Computed values

formula & space group & system & expt. & method & remark & result \\
\hline
KSc$_3$Te$_4$ & R$\bar{3}$m & - & - & r2SCAN meta-GGA & - & volume 29.2 Å^3/atom \\
Ba$_4$Ca$_2$NdAgHf$_8$O$_{24}$ & Pm & temperature: 300 & - & Boltzmann equation in r²SCAN & - & r2SCAN direction-averaged lattice thermal conductivity κ$_L$ at 300 K 1.94 W/(m·K); κ$_{lat}$ along the lowest-conductivity axis (T = 300 K, BTE, r²SCAN) 1.80 W/(m·K); max-to-min anisotropy ratio of the phonon thermal conductivity at 300 K from r²SCAN BTE calculations 1.14; r2SCAN average phonon linewidth-to-frequency ratio at 300 K 3.8 %; fractional contribution of intermode tunnelling to κ$_{ph}$ at T = 300 K from the phonon Boltzmann equation in r2SCAN 36.71 % \\
GaZr$_2$SbO$_8$ & Immm & - & - & r2SCAN meta-GGA & - & bulk modulus B$_0$ 211 GPa \\
Li3In3Ge2 & P63/mcm & - & - & r2SCAN meta-GGA & - & second-highest principal plasma energy divided by the highest 0.71; flat-surface absorptance averaged over the solar spectrum 18 %; visible light transmittance of a film 10 nm thick 14 %; localized surface plasmon resonance quality factor −ε$_1$/ε$_2$ at 532 nm 1.52; 532 nm reflectivity 81 %; reflectivity difference ΔR between polarisations at λ = 532 nm 12 points \\
Sr3LaAgMn2O9 & P321 & - & - & r2SCAN meta-GGA & - & shear modulus 61 GPa; tensile modulus 157 GPa \\
LiNi2Al & Fm-3m & - & - & r2SCAN meta-GGA & - & shear modulus 64 GPa; tensile modulus 164 GPa \\
SrY$_3$Te$_3$I$_2$ & P3m1 & - & - & r²SCAN+rVV10 & - & density 5.48 g/cm^3; decomposition energy (negative if stable) 66 meV/atom; cohesive energy per atom 4.46 eV atom⁻¹; density of states at the Fermi level 0.48 per eV per atom \\
Ge4O3S5 & P2 & - & - & r2SCAN meta-GGA & - & bulk modulus B$_0$ 28 GPa \\
CuCoO$_2$ & C2/m & - & - & r²SCAN+U & - & min(E$_{non}$-FM) − E$_{FM}$ -87 meV per magnetic atom \\
FeCrF$_6$ & P312 & - & - & r²SCAN+U & - & density 4.07 g/cm^3 \\
vacancy-ordered double perovskite Cs$_2$TeI$_6$ & - & - & - & HSE06 hybrid DFT & - & N$_v$*K* for holes (HSE06) 3.8; smallest eigenvalue of the HSE06 hole effective mass tensor 1.55 m_e; largest principal hole effective mass (HSE06) 1.55 m_e; smallest HSE06 direct gap between the top two valence bands near the band edge 0.00 eV; assured hole complexity factor calculated with the HSE06 hybrid functional 3.8; assured HSE06 hole DOS effective mass 3.81 m_e \\
Li$_{10}$Au$_3$Zn$_4$GaAl$_2$As$_{10}$ & C2 & (131) face & - & r2SCAN meta-GGA & - & surface energy γ 0.55 J m-2 \\
Ca2Mg(CO3)3 & Cc & temperature: 300 & - & Boltzmann equation in r²SCAN & - & r2SCAN direction-averaged lattice thermal conductivity κ$_L$ at 300 K 1.31 W/(m·K); κ$_{lat}$ along the lowest-conductivity axis (T = 300 K, BTE, r²SCAN) 1.07 W/(m·K); max-to-min anisotropy ratio of the phonon thermal conductivity at 300 K from r²SCAN BTE calculations 1.60; mean fractional phonon linewidth at T = 300 K from r²SCAN Boltzmann transport calculations 6.10 %; fractional contribution of intermode tunnelling to κ$_{ph}$ at T = 300 K from the phonon Boltzmann equation in r2SCAN 48.00 % \\
Dy2Pt2Pb & P4/mbm & - & - & r2SCAN meta-GGA & - & electron-phonon resistivity at 300 K 23.5 uOhm cm \\
Cd$_5$OS$_4$ & I$\bar{4}$m2 & - & - & HSE06 hybrid DFT & - & theoretical VBM–CBM gap 1.74 eV \\
CsSr$_2$I$_5$ & P2$_1$/c & - & - & Boltzmann equation in r²SCAN & - & fractional contribution of intermode tunnelling to κ$_{ph}$ at T = 300 K from the phonon Boltzmann equation in r2SCAN 50.39 %; max-to-min anisotropy ratio of the phonon thermal conductivity at 300 K from r²SCAN BTE calculations 1.09; κ$_{lat}$ along the lowest-conductivity axis (T = 300 K, BTE, r²SCAN) 0.30 W/(m·K); mean fractional phonon linewidth at T = 300 K from r²SCAN Boltzmann transport calculations 7.11 %; r2SCAN direction-averaged lattice thermal conductivity κ$_L$ at 300 K 0.31 W/(m·K) \\
GeP$_3$ & R$\bar{3}$m & - & - & r²SCAN+rVV10, Reuss's bound at 300 K & - & r2SCAN Reuss-averaged bulk modulus at 300 K 45.7 GPa \\
Al$_2$N$_3$H$_3$ & Cmc2$_1$ & - & - & r2SCAN meta-GGA & - & ΔH$_f$ -0.95 eV atom⁻¹ \\
rock salt SnAs & Fm$\bar{3}$m & spin-orbit: if heavy & - & Eliashberg theory (on r²SCAN's linear response, with PBEsol's spin-orbit correction) & - & clean-limit coherence length (r2SCAN, with any SOC correction) 750 nm; product λ⟨ω²⟩ of EPC constant and mean square phonon frequency in r2SCAN, with any SOC correction 116 meV² \\
(SOF3)(BF4) & R3m & - & - & r²SCAN+rVV10 & - & theoretical VBM–CBM gap 5.63 eV \\
GaOCl & Pca2$_1$ & - & - & HSE06+D3 & - & theoretical smallest direct band-gap energy E$_g$,dir 4.37 eV; density 3.42 g/cm^3; decomposition energy (negative if stable) 1 meV/atom \\
K2LiAlH6 & Fm-3m & - & - & r²SCAN+rVV10 & - & net spin moment 0.00 μB/atom \\
Mg2NiAl3 & P63/mmc & - & - & isotropic Eliashberg theory in r²SCAN & - & r2SCAN superconducting transition temperature from isotropic Eliashberg theory 0.0 K \\
ordered ScInTe$_{1.5}$Se$_{0.5}$ & R3m & - & - & r2SCAN meta-GGA & with spin-orbit coupling & decomposition energy (negative if stable) 61 meV/atom \\
ordered ZnGa$_{0.5}$Al$_{0.5}$ & P4/mmm & - & - & r2SCAN meta-GGA & - & density 6.10 g/cm^3; decomposition energy (negative if stable) 72 meV/atom; cohesive energy per atom 2.27 eV atom⁻¹; density of states at the Fermi level 0.29 per eV per atom \\
Hf$_4$Ta$_3$Mo$_4$Os & P4/mmm & - & - & r2SCAN meta-GGA & - & net spin moment 0.00 μB/atom \\
Mg$_2$RhSi$_2$ & C2/m & (31$\bar{1}$) face & - & r2SCAN meta-GGA & - & surface energy γ 1.21 J m-2 \\
TlCuO & Cccm & - & - & r²SCAN+U & - & ΔH$_f$ -0.63 eV atom⁻¹ \\
V$_2$GeC & P6$_3$/mmc & - & bulk modulus 165 GPa (MAX phase) & r2SCAN meta-GGA & - & bulk modulus B$_0$ 196 GPa \\
NaScTi15O32 & Pmm2 & (012) surface & - & r2SCAN meta-GGA & perhaps lowered by a distortion & surface energy γ 0.24 J m-2 \\
ordered CdSb$_{0.5}$As$_{0.5}$ & P2$_1$2$_1$2$_1$ & temperature: 600, bands: hse06, carriers: electrons, doping: 19 & - & strained cells' levels (r²SCAN, without spin-orbit coupling) & - & electron deformation potential 2.6 eV \\
HgTe$_2$ & Pa$\bar{3}$ & spin polarization neglected & - & r²SCAN+rVV10 & - & density 7.99 g/cm^3; cohesive energy per atom 1.92 eV atom⁻¹; density of states at the Fermi level 0.162 per eV per atom \\